First-principles data

Compound, Symmetry, Theory, Magnetic moment per atom [μB/atom]
BaCoF4, Cmc21, DFT (LDA), 0.50